Simulation summary

Crystal & Symmetry & System & Functional & Remark & Result \\
\hline
B2CSe & I-42d, #122 & - & DFT (PBEsol) & - & K0 200 GPa \\
ordered CrIn0.5Ga0.5O3 & Pm, #6 & on the lattice of Mo2InGaO6 & N12-SX & - & maximum site-projected spin moment 2.795 μB \\
Fr2Li3I5 & C2/m & - & PET-MAD-S 1.6+D3(BJ) (machine-learned potential) & - & G_VRH 7.31 GPa; VRH-averaged elastic modulus E 18.55 GPa; νH 0.269; longitudinal sound speed in the polycrystalline material 2.220 km/s; polycrystalline transverse sound velocity 1.248 km/s; θD from the mean sound velocity 121.9 K \\
ordered Ga0.2Al0.8N & I4/m, #87 & at 16 GPa & HSE06 hybrid DFT & - & computed minimum direct band gap 5.790 eV \\
Pt5Si & P-1, #2 & - & N12 & - & volume per atom 14.8 Å³ per atom \\
Au2LiZn4 & R-3m, #166 & - & r2SCAN meta-GGA & - & ρab (phonon-limited, 300 K) 7.570 μΩ cm; phonon-limited resistivity along the c axis at room temperature 17.81 μΩ cm; λ 0.494; average distance an electron travels between collisions at room temperature 11.93 nm \\
Ba4Bi4InTl3 & Cm, #8 & - & PET-OMat-S (machine-learned potential) & - & lowest optical phonon frequency at Γ (imaginary shown as negative) 29.90 cm^-1 \\
ordered Mg0.5Hg0.5Se & Cm, #8 & - & r²SCAN+rVV10 & doubtful: it includes the strain energy of another functional's geometry & heat of formation -0.82 eV/atom \\
NaH3N3C3O3Cl & R3m, #160 & -0.75% biaxial strain in the (0001) plane & r²SCAN+D4 & - & strain energy per atom 0.313 meV/atom; average in-plane normal stress (+ tensile, − compressive) -0.512 GPa \\
AsAuCs2 & Cmcm, #63 & - & vdW-DF3-opt1 & - & computed minimum direct band gap 0.948 eV \\
AgLaMo2O8 & I-4, #82 & - & DFT-LDA & - & computed minimum direct band gap 2.436 eV \\
Nb6MoPt & Pm-3 & - & vdW-DF-cx & - & volume per atom 17.1 Å³ per atom \\